Computed values

DFT-r2SCAN run on UCuPN [P4/nmm] finished: U spin moment magnitude (with SOC) = 0.91 μ_B, total spin moment M_spin with spin–orbit coupling (SOC) = 0.93 μB per formula unit